With rev-vdW-DF2, we obtain for MoF6* → MoF5* + F* on Mo(110) already carrying 10.7 × 10¹⁴ NH/cm² (surface cell area 1.12 nm²) (remark: this method missed its lab check on clean surfaces' barriers; DFT didn't follow the whole path; the clean surface's value is doubtful; it binds differently on the clean surface) a transition-state destabilisation relative to the clean surface, both energies referenced to the gas (positive = less stable) of 0.20 eV. With r2SCAN+rVV10//rev-vdW-DF2, we obtain for the reaction H2* → 2 H* on Ru(0001) precovered with 0.6 cymene per nm² (1.59 nm² cell, cymene: p-cymene) (remark: the same calculation in rev-vdW-DF2 missed its lab check on clean surfaces' barriers; the clean surface's cell may differ in width; the top lies below the separated reactants or products) a transition-state destabilisation relative to the clean surface, both energies referenced to the gas (positive = less stable) of 0.02 eV.